DFT-PBEsol gives Sn impurity at the Σ5 (210)[001] symmetric tilt grain boundary in face-centered cubic Ir (Γ = 1/0.83 atoms/nm²) (remark: only its sign in r2SCAN was checked against measurements; the fracture surfaces are metastable) a Rice-Wang ΔW_sep per solute, most favorable free-surface site on either side of the fracture (< 0 embrittling) of -2.25 eV. DFT-PBEsol gives S substituting for Co at the coincidence interface of Si-terminated CoSi2(111) with N-terminated WC-type TaN(0001) (areal solute density 1/0.86 nm⁻², commensurate 7:12 surface cells, θ = 10.9°, ε(TaN) = -2.2%, -2.2%) (remark: the same calculation in r2SCAN missed its lab check; an idealized interface, with no sites tried inside the TaN; a lower structure may exist; the clean interface may be only metastable; the conductor would break within itself first; the fracture surfaces are metastable) a change in ideal work of separation per segregant atom, Rice-Wang thermodynamic model, segregant on the CoSi2 fracture surface (negative if embrittling) of -1.07 eV. RPBE predicts that Si at the symmetric Σ7 [-111] tilt grain boundary on the (321) plane in bcc Mo (Γ = 1/0.93 atoms/nm²) (remark: only its sign in r2SCAN was checked against measurements) has a Rice-Wang ΔW_sep per solute, most favorable free-surface site on either side of the fracture (< 0 embrittling) of -0.49 eV. RPBE predicts that B substituting for Si at the coincidence interface of C54 TiSi2(001) with Si-terminated 3C-SiC(111) (one solute atom per 0.59 nm², matched at 3:7 surface cells, rotated by 10.7°, SiC strained by 1.6% and 1%, with a the shortest axis and c the longest) (remark: the same calculation in r2SCAN missed its lab check; an idealized interface, with no sites tried inside the SiC; includes a transfer of charge that parted faces wouldn't have) has a change in ideal work of separation per segregant atom, Rice-Wang thermodynamic model, segregant on the SiC fracture surface (negative if embrittling) of -0.78 eV. RPBE predicts that interfacial Zn in the Rh(111)/Si3N4(0001) coincidence interface (beta polymorph of Si3N4) (areal solute density 1/1.56 nm⁻², commensurate 25:3 surface cells, θ = 30°, ε(Si3N4) = 2%, 2%) (remark: the same calculation in r2SCAN missed its lab check; an idealized interface, with no sites tried inside the Si3N4; includes a transfer of charge that parted faces wouldn't have) has a change in ideal work of separation per segregant atom, Rice-Wang thermodynamic model, segregant on the Si3N4 fracture surface (negative if embrittling) of 0.77 eV. DFT-r2SCAN predicts that interfacial Mg at coincident Mo(001)/TiN(001) (areal solute density 1/0.79 nm⁻², commensurate 8:9 surface cells, θ = 45°, ε(TiN) = -0.7%, -0.7%) (remark: this method missed its lab check; an idealized interface, with no sites tried inside the TiN) has a change in ideal work of separation per segregant atom, Rice-Wang thermodynamic model, segregant on the TiN fracture surface (negative if embrittling) of 1.09 eV and a shift in the work of separation per unit interface area due to segregation, for cleavage leaving the solute on TiN of 0.22 J/m^2. RPBE predicts that Cl on the Al site at the coincidence interface between NiAl(110) and Si-terminated 3C-SiC(111) (areal solute density 1/1.16 nm⁻², commensurate 10:14 surface cells, θ = 10.9°, ε(SiC) = 1.4%, -0.6%) (remark: the same calculation in r2SCAN missed its lab check; an idealized interface, with no sites tried inside the SiC) has a change in ideal work of separation per segregant atom, Rice-Wang thermodynamic model, segregant on the NiAl fracture surface (negative if embrittling) of -1.37 eV. RPBE predicts that Cu replacing Ru at the Σ7 (321) symmetric tilt boundary about [-111] in CsCl-type RuAl (Γ = 1/1.00 atoms/nm²) (remark: not checked against measurements) has a Rice-Wang ΔW_sep per solute, most favorable free-surface site on either side of the fracture (< 0 embrittling) of -0.37 eV.